Computed values

LaScH4 [R-3m] by PET-OMat-S (machine-learned potential) → compression modulus 69 GPa
TaNS [P4/nmm] by PBEsol → compression modulus 223 GPa
TaPO [P2_1/c] by PBE → compression modulus 150 GPa
GaAl4P3As2 [R3m] by PET-OMAD-S (machine-learned potential) → compression modulus 76 GPa
scandium magnesium cadmium carbide (Sc6MgCdC2) [Fm-3m] by SevenNet-l3i5 (machine-learned potential) → compression modulus 91 GPa
AlGaB2P4 [P-42m] by PET-OMAD-S+D3(BJ) (machine-learned potential) → compression modulus 118 GPa
indium gallium aluminum antimonide (InGa2Al3Sb6) [C2] by PET-OMat-S+D3(BJ) (machine-learned potential) → compression modulus 51 GPa
Cu4BrCl3 [P-43m] by PBEsol → compression modulus 61 GPa